Calculated properties

Formula; Case; Functional; Remark; E_a,fwd [eV]
•N=Si2 center near the Si3N4 interface with polar GaN surfaces; 2.4 Å into the amorphous Si3N4 from interface 2, the N face, (000-1), of GaN against Si3N4, total charge 0, reaction: N• + H2 → N-H + H; r2SCAN+rVV10; "one path at one site in one model; the released atom ends up bonded, not free; not checked against measurements"; 0.90